Calculated properties

Hg<sub>3</sub>Zn<sub>2</sub>SeTe<sub>4</sub> (#8), neutral vacancy on the Te sublattice (VTe) (site 4 of 4), 30-atom cell by HSE06+D3(BJ) => theoretical widest gap near the Fermi level 0.594 eV, theoretical gap between filled and empty levels 0.594 eV